At the LDA+U+SOC level, a (110) slab of Mg2Cr2O7 (magnesium chromium oxide) [C2/m, no. 12] (film 4.9 angstroms in thickness) shows a net spin moment of 0.18 Bohr magnetons per atom.
At the WC level, a (001) slab of NdScGe (neodymium scandium germanide) [I4/mmm, no. 139] (film 7.9 angstroms in thickness) shows a net spin moment of 1.28 Bohr magnetons per atom.
At the r2SCAN level, the Fe-Ni-Pt compound FeNiPt [Cmcm, no. 63] shows a net spin moment of 1.43 Bohr magnetons per atom.
According to PBEsol, the Ag-Rh-Ni-Pt compound AgRh3Ni4Pt [Cm, no. 8] has a net spin moment of 0.49 Bohr magnetons per atom.
At the PBEsol level, the (10-10) surface of UCuGa [P63/mmc] (7.9 Å film) shows a net spin moment of 0.76 Bohr magnetons per atom.
At the PBEsol+SOC level, Ba2UMnO6 (barium uranium manganese oxide) [Fm-3m, no. 225] shows a net spin moment of 0.49 Bohr magnetons per atom.
At the MS-PBEl level, TmMn2Ge2 (thulium manganese germanide) [I4/mmm, no. 139] shows a net spin moment of 1.24 Bohr magnetons per atom.
According to r2SCAN, Cu2MoCl6 (copper molybdenum chloride) [R3, no. 146] has a net spin moment of 0.22 Bohr magnetons per atom.
According to r2SCAN, the (10-10) surface of ScCo2 [P63/mmc] (8.2 Å film) has a net spin moment of 0.89 Bohr magnetons per atom.
According to BEEF-vdW, a (100) slab of Ru-Co-Ni compound RuCo4Ni2 [I4mm, no. 107] (film 6.3 angstroms in thickness) (remark: doubtful: the cells may differ in a second way, such as a distortion that only some of them made, so their differences needn't come from the stated change) has a net spin moment of 1.24 Bohr magnetons per atom.
At the HSE06 level, a (11-20) slab of InCdTiCl6 (indium cadmium titanium chloride) [P312, no. 149] (film 13.2 angstroms in thickness) shows a net spin moment of 0.11 Bohr magnetons per atom.
According to HSE06, Ni5Cu [P-6m2] has a net spin moment of 0.73 Bohr magnetons per atom.
At the r2SCAN level, a free-standing 2D crystal of Mn2CoO6 (manganese cobalt oxide) [P-31m, no. 162] (1L) shows a net spin moment of 0.78 Bohr magnetons per atom.
According to PBEsol, the Fe-Co-Pd compound FeCo5Pd2 [P3m1, no. 156] has a net spin moment of 1.42 Bohr magnetons per atom.
According to LDA+U, hexagonal Pu2O3 has a net spin moment of 2.00 Bohr magnetons per atom.
According to HSE06, the (110) surface of MnFe3Co [Imm2] (4.0 Å film) has a net spin moment of 2.96 Bohr magnetons per atom.